DFT results

When a Ga atom (bonded to 4 O; 2.96 Å from the defect) at interstitial H (charge -1; as a hydroxyl; nearest metals In at 2.6 Å, Ga at 2.8 Å, In at 2.9 Å, Ga at 3.0 Å and In at 3.1 Å) in amorphous In-Ga-Zn oxide (In:Ga:Zn = 2:3:1) is calculated with r2SCAN (remark: not checked against measurements; a learned potential made the glass; metals trap two of the electrons, and in HSE06 such forms are almost never as stable as charge +1; includes a lasting rearrangement of the glass; without the cell's charged background, about 0.2 eV higher per unit of positive charge; with the core hole its sign may differ), the initial-state Ga 1s binding-energy shift (relative to its element's mean in the defect-free film) is 0.28 eV and the initial-state Ga 1s binding-energy shift (relative to the same atom without the defect) is 0.29 eV. When a Ga atom (bonded to 4 O; to 5 O without the defect; 2.39 Å from the defect) at an O vacancy (charge 0; the missing O was bonded to 3 Ga; nearest metals Ga at 1.5 Å, Ga at 1.7 Å, Ga at 2.4 Å, Ga at 3.1 Å and Ga at 3.4 Å) in a-Ga-Zn-O (cation ratio Ga:Zn = 5:1) is calculated with r2SCAN (remark: not checked against measurements; a learned potential made the glass; with the core hole its sign may differ), the initial-state Ga 1s binding-energy shift (relative to its element's mean in the defect-free film) is 0.29 eV and the initial-state Ga 1s binding-energy shift (relative to the same atom without the defect) is 0.05 eV.